DFT results

Q: What does DD-r2SCANH with spin-orbit coupling give for wurtzite-derived N₂SiZn?
A: The calculated VBM–CBM gap is 5.6 eV.

Q: What does DFT (r2SCAN) give for NbF4 (I4/mmm)?
A: The bulk modulus B is 50 GPa.

Q: What does r2SCAN+U give for BaV4O10 (P-1) (remark: the magnetic order is undecided)?
A: The maximum on-site magnetic moment is 0.67 μB, the Js is 0.12 T and the energetic preference for ferromagnetism over the lowest-lying alternative ordering is 0.0 meV per magnetic atom.

Task: estimate the DFT (r2SCAN) result for C₅OZr₆ (C2/m, no. 12).
Answer: cell volume per atom 13 Å3/atom

Task: estimate the DFT (r2SCAN) result for Cu₃Mg₂Pt (R-3m, no. 166).
Answer: elastic shear modulus 57 GPa and modulus of elasticity 148 GPa

Q: What does DFT (r2SCAN) give for BiCu₂La₃O₈ (Amm2, no. 38)?
A: The calculated density is 7.30 g cm⁻³, the formation energy with respect to competing phases is 23 meV atom⁻¹ and the cohesive energy per atom is 5.62 eV/atom.

Q: What does r2SCAN0 give for Ca16Zr15GeO48 (P-1)?
A: The net magnetic moment μ is 0.0 μ_B/atom.

Task: estimate the DFT (r2SCAN) result for LaMnO(AsO4) (P-1).
Answer: bulk modulus B 63 GPa

Q: What does DFT (r2SCAN) give for Al₁₅MoO₃₂Sn₈ (P1, no. 1)?
A: The E_f is -2.6 eV/atom.

Q: What does r2SCANh give for Ba₈GeO₂₄Zn₁₅ (Fmm2, no. 42)?
A: The calculated energy gap including spin-orbit interaction is 1.91 eV, the calculated density is 6.55 g cm⁻³ and the formation energy with respect to competing phases is 98 meV atom⁻¹.

Q: What does PET-MAD, on structures that it relaxed and DFT didn't give for the (110) surface of FeAl (P4/mmm) (remark: on (110), next to Fe)?
A: The dissociative adsorption barrier of gas-phase CH₄ (MLIP, on MLIP-relaxed structures) is 0.884 eV, the dissociation barrier of adsorbed CH₄ (MLIP, on MLIP-relaxed structures) is 0.96 eV and the transition-state energy for CH₄ dissociation (MLIP energies and geometries) is 0.88 eV.

Q: What does DFT (r2SCAN) give for the (11-20) surface of Mg3Ag4Ga (R-3m)?
A: The work function Φ is 4.2 eV.

Task: estimate the DFT (r2SCAN) result for the (100) surface of CrO₂₈P₈Zr₃ (P1, no. 1).
Answer: specific surface energy 0.8 J/m²

Task: estimate the DFT-PBEsol result for Al₄BaSe₇ (Pc, no. 7).
Answer: calculated density 4.27 g cm⁻³ and formation energy with respect to competing phases 33 meV atom⁻¹

Q: What does DFT (r2SCAN) give for the (100) surface of Ir₂PrZn₄ (P4₂/mnm, no. 136)?
A: The specific surface energy is 1.2 J/m².

Task: estimate the DFT (r2SCAN) result for Hf₂N₃Ti (P6₃mc, no. 186).
Answer: net magnetic moment μ 0.0 μ_B/atom